HoSb2O4Cl (P4/mmm) by HSE06 => calculated band gap E_g 1.71 eV
HfO2 (Pa-3), on the lattice of PtO2 by GW (G0W0 from PBEsol) => calculated band gap E_g 5.78 eV [experimental value: unstrained HfO2 (phase not stated): band gap = 5.65 eV (300 K)]
SrB2O3F2 (P31m) by SCAN+rVV10 => calculated band gap E_g 8.22 eV
ordered Mg0.5Zn0.5O (I-42d), under biaxial strain of +1.5% in the (001) plane, other dimensions fixed by GW (G0W0 from PBE) => calculated band gap E_g 3.64 eV [experimental value: Mg0.5Zn0.5O (alloy): band gap = 4.5 eV (film, metastable solid solution)]